Formula	Space group	System	Method	Remark	Result
α-cristobalite SiO2(101) surface with 4.9 single silanol groups per nm²	-	C atom (in C8H12HfNO2; bonded to H, 2 C and Hf; one of 5 alike) of the adsorbed product of the step O-Hf(C5H5)(NMe2)2* + HCOOH → O-Hf(C5H5)(NMe2)(O2CH)* + HNMe2 (earlier: HfCp(NMe2)3 binds at O-H and loses NMe2 as HNMe2), at a coverage of 0.61/nm²	HSE06 ΔSCF on r2SCAN+rVV10 geometries	not checked against measurements; the product may have lower forms	C 1s ΔBE relative to C bound to H, 2 C and Hf in gaseous CpHf[N(CH3)2]3 0.42 eV
clean β-Si3N4(0001) surface	-	C atom (bonded to 3 H and In; one of 2 alike) of intact adsorbed InMe3, at a coverage of 0.67/nm²	PBEsol ΔSCF on r2SCAN+rVV10 geometries	not checked against measurements; the surface is metastable, as it has a lower form; partly dissociated, with a bond stretched by over 18%; at best metastable, as a reacted form is lower	shift in carbon 1s binding energy from that of carbon bonded to 3 H and In in trimethylindium vapour 0.05 eV
bare (001) surface of monoclinic HfO2	-	C atom (in C2H6Al; bonded to 3 H and Al) of reacted AlMe3 (split into C2H6Al (on Hf and O) and CH3 (on Hf)), at a coverage of 0.95/nm²	HSE06 ΔSCF on r2SCAN+rVV10 geometries	not checked against measurements; the surface is metastable, as it has a lower form; other products may be lower	chemical shift of the carbon 1s binding energy relative to carbon bound to 3 H and Al in vapour-phase trimethylaluminium -0.50 eV
pristine Ru(0001)	-	C atom (bonded to 3 H and C; one of 2 alike) of intact adsorbed AlMe2(OiPr), at a coverage of 0.99/nm²	RPBE ΔSCF on r2SCAN+rVV10 geometries	not checked against measurements; at best metastable, as a reacted form is lower	core-level C 1s binding-energy shift (relative to C bonded to 3 H and C in gaseous AlMe2(OiPr), after adding the adsorbate-free surface's work function) -0.61 eV
Ir(111)-(2×2) with 0.25 ML of O in fcc sites	-	C atom (bonded to 3 H and N; C-N 1.46 Å) of intact adsorbed SiMe3(NMe2), at a coverage of 0.98/nm²	r2SCAN ΔSCF on r2SCAN+rVV10 geometries	not checked against measurements; at best metastable, as a reacted form is lower	C 1s core-level shift vs. C bound to 3 H and N in gas-phase DMATMS after adding the work function of the adsorbate-free surface -0.16 eV; initial-state C 1s binding-energy shift vs. C bound to 3 H and N in gas-phase (dimethylamino)trimethylsilane, after adding the adsorbate-free substrate's work function 1.70 eV; C 1s binding energy shift due to final-state screening (reference: carbon attached to 3 H and one N in an isolated SiMe3(NMe2) molecule, after addition of the work function of the surface without adsorbate) -1.86 eV
pristine RuAl(110)	-	C atom (bonded to 3 H and N; one of 2 alike) of intact adsorbed SiH3(NMe2), at a coverage of 1.00/nm²	PBEsol ΔSCF on r2SCAN+rVV10 geometries	not checked against measurements; at best metastable, as a reacted form is lower	core-level C 1s binding-energy shift (relative to C bonded to 3 H and N in gaseous SiH3(NMe2), after adding the adsorbate-free surface's work function) -1.03 eV
C	Fd-3m	Ga on C's site, charge -1, atom: C with 3 C at 1.50 Å and 1 Ga at 1.78 Å, 1.8 Å from the defect	HSE06 ΔSCF on r2SCAN geometries	such values missed their lab check	binding-energy shift of the C 1s photoemission peak from its position in the defect-free material -2.87 eV
SiO2 layer on the 4H-SiC(11-20) surface	-	C atom (bonded to 1 F at 1.42 Å and 3 Si at 1.85 to 1.89 Å; bonded to the added F; 0.8 Å into the 4H-SiC from the interface) at a C dangling bond (backed by three Si) with added F (charge 0; 0.2 Å into the 4H-SiC from the interface) in a stack	r2SCAN ΔSCF on HSE06 geometries	atoms' shifts narrowly missed their lab check; one small model of the interface	ΔEB(C 1s) relative to the same atom in the defect-free system 1.80 eV
pristine Mo(110)	-	C atom (bonded to H, N and C) of intact adsorbed pyridine, at a coverage of 0.89/nm²	PBEsol ΔSCF on r2SCAN+rVV10 geometries	not checked against measurements	core-level C 1s binding-energy shift (relative to C bonded to H, N and C in gaseous pyridine, after adding the adsorbate-free surface's work function) -1.43 eV
bare W(110)	-	C atom (bonded to H and 2 C, and to W of the surface; C-C 1.45 to 1.46 Å, C-surface W 2.19 Å; one of 2 alike) of intact adsorbed pyridine, coverage 0.88 per nm²	PBEsol ΔSCF on r2SCAN+rVV10 geometries	not checked against measurements	core-level C 1s binding-energy shift (relative to C bonded to H and 2 C in gaseous pyridine, 1.39 and 1.39 Å from its heavy neighbours, after adding the adsorbate-free surface's work function) -1.80 eV
pristine Rh(111)	-	C atom (bonded to O and Co, and to 3 Rh of the surface; one of 2 alike) of intact adsorbed dicobalt hexacarbonyl tert-butylacetylene, at a coverage of 1.01/nm²	r2SCAN ΔSCF on r2SCAN+rVV10 geometries	not checked against measurements; at best metastable, as a reacted form is lower	core-level C 1s binding-energy shift (relative to C bonded to O and Co in gaseous CCTBA, after adding the adsorbate-free surface's work function) -2.63 eV; initial-state part of the C 1s shift (relative to C bonded to O and Co in gaseous CCTBA, after adding the adsorbate-free surface's work function) 0.46 eV; final-state (screening) part of the C 1s shift (relative to C bonded to O and Co in gaseous CCTBA, after adding the adsorbate-free surface's work function) -3.09 eV
pristine Cu(111)	-	C atom (bonded to H, O and 2 C) of intact adsorbed iPrOH, at a coverage of 1.14/nm²	r2SCAN ΔSCF on r2SCAN+rVV10 geometries	not checked against measurements	core-level C 1s binding-energy shift (relative to C bonded to H, O and 2 C in gaseous iPrOH, after adding the adsorbate-free surface's work function) -0.96 eV; initial-state part of the C 1s shift (relative to C bonded to H, O and 2 C in gaseous iPrOH, after adding the adsorbate-free surface's work function) 1.30 eV; final-state (screening) part of the C 1s shift (relative to C bonded to H, O and 2 C in gaseous iPrOH, after adding the adsorbate-free surface's work function) -2.26 eV
clean surface of Al2O3 in the amorphous phase	-	C atom (in C2H6Al; bonded to 3 H and Al) of reacted AlMe3 (split into C2H6Al (on Al and O) and CH3 (on Al)), at a coverage of 0.90/nm²	r2SCAN ΔSCF on r2SCAN+rVV10 geometries	not checked against measurements; one small patch, and a learned potential made the glass; other products may be lower	chemical shift of the carbon 1s binding energy relative to carbon bound to 3 H and Al in vapour-phase trimethylaluminium 0.31 eV; initial-state contribution to the C 1s core-level shift relative to C bonded to 3 H and Al in gas-phase AlMe3 1.05 eV; final-state (screening) part of the C 1s shift (relative to C bonded to 3 H and Al in gaseous AlMe3) -0.74 eV
pristine Al(111)	-	C atom (bonded to 3 H and N; one of 2 alike) of intact adsorbed SiMe3(NMe2), at a coverage of 0.91/nm²	PBEsol ΔSCF on r2SCAN+rVV10 geometries	not checked against measurements; the hole is probably overscreened in this small cell	C 1s core-level shift vs. C bound to 3 H and N in gas-phase DMATMS after adding the work function of the adsorbate-free surface -0.70 eV
bare (-111) surface of monoclinic ZrO2	-	C atom (bonded to 3 H and Si; one of 6 alike) of intact adsorbed SiMe3(NHSiMe3), at a coverage of 0.75/nm²	r2SCAN ΔSCF on r2SCAN+rVV10 geometries	not checked against measurements; at best metastable, as a reacted form is lower	core-level C 1s binding-energy shift (relative to C bonded to 3 H and Si in gaseous SiMe3(NHSiMe3)) -0.01 eV; initial-state part of the C 1s shift (relative to C bonded to 3 H and Si in gaseous SiMe3(NHSiMe3)) 0.91 eV; final-state (screening) part of the C 1s shift (relative to C bonded to 3 H and Si in gaseous SiMe3(NHSiMe3)) -0.92 eV
pristine TiN(100)	-	C atom (bonded to 3 H and N; one of 3 alike) of intact adsorbed NMe3, at a coverage of 0.86/nm²	RPBE ΔSCF on r2SCAN+rVV10 geometries	not checked against measurements; the hole is probably overscreened in this small cell	core-level C 1s binding-energy shift (relative to C bonded to 3 H and N in gaseous NMe3, after adding the adsorbate-free surface's work function) -1.64 eV